DFT results

Compound & Space group & Method & Frequency of the highest optical mode at Γ in the computed cell [1/cm] & Configurational energy (Cc ordering taken as zero) [meV per atom] \\
\hline
Cu$_{2}$SiS$_{3}$ & No. 8 & PET-MAD-S 1.6 (machine-learned potential) & 561.9 & 134.6 \\